{"formula": "3C-gallium phosphide", "case": "Mo at the Ga position, minimum-energy configuration at every charge state", "xc": "hybrid DFT (HSE06)", "remark": "not checked against measurements", "diagonal component of the isotropic elastic dipole tensor, P11 = P22 = P33 (charge state -1, EF at VBM, positive for lattice expansion) [eV]": 0.4}